Compound; Space group; System; measured; Functional; Vacuum work function [eV]
PtAuGa2 intermetallic; -; (110)-oriented slab, about 9 Å thick (on the ordered crystal's own axes), with Zn for the outermost Ga; -; DFT (PBEsol); 4.34
AlB2-type tantalum diboride; -; (10-11) surface, 12.4 Å film; TaB2 (P6/mmm): work function 4.09 eV (298 K); hybrid DFT (HSE06); 4.38
MAX-phase V2GaC; -; (10-10) surface, 5.0 Å film; -; rev-vdW-DF2; 4.58
orthorhombic Mg5In intermetallic; Amm2; (100) surface, 9.7 Å film; -; hybrid DFT (HSE06); 3.54
Co2Pt2NiAl intermetallic; -; (010)-oriented slab, about 7 Å thick (on the ordered crystal's own axes), with Cu for the outermost Al; -; DFT-LDA; 5.11
CaLaCo4P4; P4/mmm; (101) surface, 10.6 Å film; -; DFT (r2SCAN); 4.59
La3Co; Pnma; (001) surface, 13.0 Å film; -; AM05; 1.59
rhombohedral Rh3Cu intermetallic; R-3m; (11-20) surface, 5.3 Å film; -; BEEF-vdW; 4.91
NiS2; Pnnm; (100) surface, 13.6 Å film; -; r²SCAN+rVV10; 5.25
ZrTaC; C2/m; (110) surface, 12.1 Å film; -; SG4; 2.90
cubic magnesium rhodium antimonide MgRhSb; F-43m; (110) surface, 13.1 Å film; -; HISS; 4.22
tetragonal Rh5Zn intermetallic; P4/mmm; (101) surface, 7.8 Å film; -; r²SCAN+D3(BJ)-ATM; 4.54